crystal; symmetry; case; theory; remark; result
Ru₂RaO₆; No. 162; -; r2SCAN + spin-orbit coupling; -; "magnetic anisotropy constant K 2.38 MJ/m³; magnetocrystalline anisotropy (MCA) 1.0 meV per magnetic atom"
TbVO3; P21/c; -; r2SCAN+U; -; ΔH_f -3.30 eV/atom
BiInAu₄; No. 63; -; r²SCAN; -; asymmetry parameter η of the Bi EFG tensor 0.04
TiCu₂Te₃; No. 12; niobium replacing titanium (NbTi), Δμ at the growth limit of lowest defect ΔH_f; r2SCAN with HSE06 band edges; further charges may be stable; formation energy at the VBM for charge state -1 1.19 eV
In₃AuBa₄; No. 123; recoil-free γ-ray resonance absorption by gold-197; r²SCAN; -; "quadrupolar splitting for Au -0.89 mm/s; principal component of the electric field gradient at the gold site -8.35 ×10²¹ V/m²; asymmetry parameter η of the Au EFG tensor 0.00"
cubic SiC₂N₄(110)/cubic CsH(100) interface; -; -; r2SCAN+rVV10; -; shortest interfacial contact distance 3.31 Å
Co₅TiY₄; No. 123; -; r2SCAN + spin-orbit coupling; -; "orbital moment per Ti atom (M ∥ c) -0.017 Bohr magnetons; m_L(Ti) with spins along the a direction -0.023 Bohr magnetons"
Zn₈IrNi₂; No. 12; -; r²SCAN; -; "principal component of the electric field gradient at the iridium site -10.5 ×10²¹ V/m²; asymmetry parameter η of the Ir EFG tensor 0.16"